{"compound": "Mg5BeNiO8", "space_group": "Immm, no. 71", "method": "HSE12", "calculated E_gap [eV]": 3.8}
{"compound": "Mg2CdZn2Se5", "space_group": "I-4m2, no. 119", "method": "HSE06", "calculated E_gap [eV]": 2.4}
{"compound": "Ir2CoPt(11-20) surface", "space_group": "R3m, no. 160", "system": "t_film = 6.7 Å", "method": "HISS", "calculated E_gap [eV]": 0.0}
{"compound": "Ti9Al3C2N", "space_group": "P-3m1", "method": "HSE12", "calculated E_gap [eV]": 0.0}
{"compound": "Fr3Bi(1 1 0) surface", "space_group": "Fm-3m, no. 225", "system": "t_film = 6.6 Å", "method": "HSE06", "remark": "doubtful: the gap is so narrow that the bands may be crossed or inverted", "calculated E_gap [eV]": 0.1}
{"compound": "Zr2SeTe3", "space_group": "Pm", "system": "sheet, 1 layer", "method": "rev-vdW-DF2", "calculated E_gap [eV]": 0.0}
{"compound": "KHI2(1 0 0) surface", "space_group": "I4/mcm, no. 140", "system": "t_film = 11.8 Å", "method": "HSE12s", "calculated E_gap [eV]": 4.8}
{"compound": "CmAs(0 0 1) surface", "space_group": "Fm-3m, no. 225", "system": "t_film = 5.8 Å", "method": "HSE06", "calculated E_gap [eV]": 0.0}